First-principles data

r2SCAN molecular dynamics gives the recoil ejection of SiHO from the surface of H-terminated Si0.5Ge0.5(100)-(2×1), one H per dimer atom, with added O at 3.3 nm⁻² (kick along the outward normal to the group SiHO as a whole with ligands that it shared with its neighbours, which has 1 Si-Ge, 1 Si-O and 1 O-Si bonds to the surface and whose Si lies 1.36 Å below the highest atom, 1.22 nm² cell at 0 K) (remark: not checked against measurements) an outward translational energy of desorbed SiHO (estimated, 11.79 eV recoil) of 0.48 eV and an outward translational energy of desorbed SiHO (estimated, 13.85 eV recoil) of 2.89 eV.